DFT results

Formula	Space group	Case	Functional	Result
ZnPdRhIn	F-43m, #216	in the CdRhPdZn lattice	DFT-r2SCAN	average distance from each atom to its closest neighbor 2.697 Å; mean distance d<sub>avg</sub> of the 8 nearest atoms from the In site 2.697 Å
Cd<sub>3</sub>PbS<sub>4</sub>	Cm, #8	in the PbCd<sub>3</sub>Se<sub>4</sub> lattice	DFT-HSE06	average distance from each atom to its closest neighbor 2.621 Å; average distance from the S site to the atoms in its nearest-neighbour shell 2.689 Å
Ga<sub>2</sub>Ni<sub>2</sub>La	I4/mmm, #139	in the LaAg<sub>2</sub>Ga<sub>2</sub> lattice	DFT-r2SCAN	average distance from each atom to its closest neighbor 2.641 Å; mean distance d<sub>avg</sub> of the 4 nearest atoms from the Ni site 2.440 Å
Zn<sub>2</sub>SSe	P-4m2, #115	biaxially strained by +2.4% in the (001) plane, cell otherwise fixed	DFT-r2SCAN	average distance from each atom to its closest neighbor 2.422 Å; smallest first-neighbour distance of sulfur 2.390 Å; first-shell S bond distance (max.) 2.391 Å
PbSi<sub>2</sub>CGe<sub>2</sub>	P3m1, #156	biaxially strained by +3% in the (11-20) plane, cell otherwise fixed	DFT-r2SCAN	average distance from each atom to its closest neighbor 2.236 Å; smallest first-neighbour distance of carbon 1.888 Å; first-shell C bond distance (max.) 1.888 Å
Lu<sub>2</sub>O<sub>2</sub>Te	P-3m1, #164	in the Lu<sub>2</sub>O<sub>2</sub>Se lattice	DFT-r2SCAN	average distance from each atom to its closest neighbor 2.313 Å; mean distance d<sub>avg</sub> of the 6 nearest atoms from the Te site 2.955 Å
ZnHg<sub>6</sub>S<sub>2</sub>Se<sub>5</sub>	R3m, #160	sheared by +1.12% between the [0001] and [1-100] axes	DFT-r2SCAN	average distance from each atom to its closest neighbor 2.578 Å; smallest first-neighbour distance of zinc 2.448 Å; first-shell Zn bond distance (max.) 2.552 Å
PdP<sub>2</sub>	C2/c, #15	-2.4% [001] uniaxial strain, lateral dimensions fixed	DFT-HSE06	average distance from each atom to its closest neighbor 2.228 Å; smallest first-neighbour distance of phosphorus 2.192 Å; first-shell P bond distance (max.) 2.322 Å
GaLi<sub>2</sub>	Cmcm, #63	+2% [010] uniaxial strain, lateral dimensions fixed	DFT-r2SCAN	average distance from each atom to its closest neighbor 2.651 Å; smallest first-neighbour distance of gallium 2.593 Å; first-shell Ga bond distance (max.) 3.240 Å
CsHO	Cmc21	on the lattice of RbHO	DFT-r2SCAN	average distance from each atom to its closest neighbor 1.591 Å; mean distance d<sub>avg</sub> of the 11 nearest atoms from the Cs site 2.974 Å
Al<sub>2</sub>In<sub>3</sub>P<sub>5</sub>	I-4m2, #119	biaxially strained by +2% in the (001) plane, cell otherwise fixed	DFT-r2SCAN	average distance from each atom to its closest neighbor 2.500 Å; smallest first-neighbour distance of indium 2.566 Å; first-shell In bond distance (max.) 2.576 Å
HgLiFrS<sub>2</sub>	I-4m2, #119	sheared by +0.75% between the [110] and [001] axes	DFT-r2SCAN	average distance from each atom to its closest neighbor 2.808 Å; smallest first-neighbour distance of mercury 2.581 Å; first-shell Hg bond distance (max.) 2.581 Å